DFT results

fluorite-type PtSn2, under biaxial strain of +2% in the (111) plane
functional: HSE06
density of states within about 0.2 eV of the Fermi level: 0.289 states/eV per atom
mean Fermi velocity: 10.21 10⁵ m/s
energy relative to the unstrained cell: 8.425 meV/atom
mean in-plane stress, positive in tension: 2.985 GPa